Calculated properties

Calculations on chromium diarsenide (#12) with r²SCAN yield a computed bandgap of 0.00 eV. Calculations on Sn4H8N2S2 (C2/c) with optB88-vdW yield an average electron effective mass of 0.71 m_e.